When Al3Ti2 (space group I4/mmm) is calculated with PBEsol, the volume is 16.3 Å3/atom.

We ran HSE03 on the (110) Al3Ni2Pd surface (space group P4/mmm) (10.3 Å film) (remark: doubtful: it includes the strain energy of another functional's geometry) and found that its surface energy γ is 1.57 J m⁻².

When a substitutional Ir impurity at the Pt site (Ir_Pt) in SnPtLaLi (space group F-43m) (1 in 8) is calculated with PET-OMat-S (machine-learned potential), the ΔE_sub is 1.05 eV.

When a substitutional Cl impurity at the Se site (Cl_Se) (site 4 of 4) in Pb4Mg3S3Se4 (space group Cm) (1 in 12) is calculated with SevenNet-l3i5 (machine-learned potential), the ΔE_sub is -0.92 eV.

When the (001) MoW8Nb2 surface (space group C2/m) (20.5 Å film) is calculated with r2SCAN, the ⟨d_NN⟩ is 2.704 angstrom, the film thickness (nucleus to nucleus) is 19.54 angstrom and the shortest nearest-neighbor distance is 2.569 angstrom.

We ran r2SCAN+rVV10 on the (101) Ni2Rh4Ti2B surface (space group I4/mmm) (4.4 Å film) and found that its electronic DOS in a window of about ±0.2 eV centered on the Fermi energy is 1.294 states/eV per atom.

When CrRbCl3 (space group P-1) is calculated with r2SCAN (remark: not the ground state), the a-axis length is 6.345 angstrom, the unit cell dimension b is 7.013 angstrom and the c-axis lattice parameter is 7.035 angstrom.

We ran r2SCAN on a substitutional Nb impurity at the Ni site (Nb_Ni) in CuAu-type PtNi (1 in 16) and found that its electronic DOS in a window of about ±0.4 eV centered on the Fermi energy is 1.011 states/eV per atom, its spin polarization near the Fermi level is -56.27 %, its total magnetic moment per cell is 17.39 Bohr magnetons and its maximum site-projected spin moment is 0.958 Bohr magnetons.

We ran LDA on a substitutional In impurity at the Sn site (In_Sn) in ordered Pb4SnS2.5Se2.5 (space group P-1) (1 in 4) (remark: doubtful: it includes the strain energy of another functional's geometry) and found that its ΔE_sub is 0.13 eV.

We ran PBEsol on RuNb4 (space group C2/m) and found that its ΔE_f is -0.13 eV per atom.

When a (110) slab of Al2Pd (about 15 Å thick, with Cd for the outermost Al) is calculated with HSE06 (remark: doubtful), the electronic DOS in a window of about ±0.2 eV centered on the Fermi energy is 0.355 states/eV per atom.

We ran r2SCAN on a substitutional Cd impurity at the Ga site (Cd_Ga) (next to 2 As, 1 P and 1 Sb) in Ga6PAs3Sb2 (space group C2) (1 in 24) (remark: doubtful) and found that its ΔE_sub is 0.91 eV.

When ordered Ga0.8Al0.2P0.6As0.4 (space group R3m) is calculated with PBEsol, the volume is 21.2 Å3/atom.

We ran HSE06 on TaW4Mo3 (space group Pmmm) and found that its electronic DOS in a window of about ±0.4 eV centered on the Fermi energy is 0.338 states/eV per atom.

When a substitutional Au impurity at the Hg site (Au_Hg) in Cr2HgSe4 (space group I4_1/amd) (1 in 4) is calculated with r2SCAN, the a-axis length is 7.620 angstrom, the c-axis lattice parameter is 10.79 angstrom, the average distance from the dopant site to its 4 nearest neighbors is 2.565 angstrom and the change in average atomic volume is -1.329 %.

We ran r2SCAN on a neutral W vacancy defect (Vac_W) (site 1 of 3) in RuW5Ta6 (space group Immm) (24-atom cell, from the pure elements) and found that its energy of formation is 2.96 eV.